Computed values

With PBEsol, we obtain for ZrTi3N4 (Pm-3m, No. 221) a density of states within about 0.4 eV of the Fermi level of 0.412 states/eV per atom. With LDA, we obtain for SnGeSiN4 (P2_1/m, No. 11) (remark: without LO-TO splitting) a highest zone-center phonon frequency of 978 cm-1. With r²SCAN, we obtain for LiAg3O2 (R-3m) a bulk modulus of 75 GPa. Calculations on SrZn4Cu (Cmmm, No. 65) with PBEsol yield a mean distance from Zn to its 6 nearest neighbours of 2.616 Å. With PBE, we obtain for EuGa4 (I4/mmm) (remark: doubtful) a density of states within about 0.4 eV of the Fermi level of 0.653 states/eV per atom and a spin polarisation near the Fermi level of 61.55 %. With r²SCAN, we obtain for the Ba3Al2Si2 (0 1 0) surface (Immm, No. 71) (film thickness 12.5 Å) (remark: doubtful: it includes the strain energy of another functional's geometry) a surface energy of 0.82 J/m2. Calculations on the (110) surface of PtAl (P4/mmm) (18.1 Å film) with revPBE yield a work function of 4.65 eV. With HSE06, we obtain for the rutile TiO2 (0 0 1) surface (P4_2/mnm, No. 136) (film thickness 5.9 Å) a theoretical band gap of 4.29 eV. In experiments on bulk TiO2 (rutile, P42/mnm), the band gap is 3.0 eV (direct). Calculations on the (110) surface of Pt2CdZn (P4/mmm) (6.1 Å film) with r²SCAN yield a work function of 4.70 eV. Calculations on TiNbSiGe (Cm) with r²SCAN yield a lattice constant a of 8.847 Å, a lattice constant b of 3.610 Å and a lattice constant c of 4.633 Å. Calculations on the D022 VNi3 (1 0 0) surface (I4/mmm, No. 139) (film thickness 7.1 Å) with PBE yield a work function of 4.73 eV. With PBEsol, we obtain for HfGeSi2N4O2 (P1, No. 1) (remark: doubtful: it includes the strain energy of another functional's geometry) an energy of mixing from GeSiN2O and HfSiN2O in the Cm structure of 31.00 meV/atom.